Calculations on trigonal CuB9N9I (P3) with r²SCAN+rVV10 yield an E_f of -1.27 eV atom⁻¹.